{"compound": "a single Pt adatom on Nb(110)", "method": "r²SCAN+rVV10", "shortest distance to an Nb atom at the most stable adsorption site [Å]": 2.54, "adatom height at the lowest-energy site, relative to the outermost atom of the clean surface [Å]": 1.89, "atoms-in-molecules (AIM) charge at the lowest-energy site [e]": -1.02, "magnitude of the Hirshfeld atomic spin population N↑ − N↓ of the adatom at the minimum-energy site [Bohr magnetons]": 0.00}